First-principles data

hexagonal Zr2SbP (space group P63/mmc) (r2SCAN structure) was studied in r2SCAN + Boltzmann transport with a constant mean free path (remark: this method missed its lab check), where its ordinary weak-field Hall coefficient at 295 K (negative if electron-like) (field along a) equals -14.3 ×10⁻¹⁰ m³/C, its ordinary weak-field Hall coefficient at 295 K (negative if electron-like) (field along c) equals -5.90 ×10⁻¹⁰ m³/C and its ordinary weak-field Hall coefficient at 295 K (negative if electron-like) (averaged over directions) equals -11.5 ×10⁻¹⁰ m³/C.